Computed values

PBEsol run on trigonal HfZr3Sn2As2 (P3m1, No. 156) finished: volume per atom = 21.5 Å³ per atom
PBEsol run on orthorhombic Mg2Co5O7 (Imm2, No. 44) finished: volume per atom = 11.1 Å³ per atom
r2SCAN run on ScCuPb (P-62m) finished: volume per atom = 19.9 Å³ per atom
PBEsol run on tetragonal TiMoN (I41md, No. 109) finished: volume per atom = 11.8 Å³ per atom